Calculated properties

Q: What does r²SCAN give for a Ga atom occupying an In lattice site (5-fold site) in Au₄Ba₂In₃Sb (C222, No. 21) (site fraction 1/9)?
A: The DOS within ~0.4 eV of E_F is 0.491 states/eV per atom.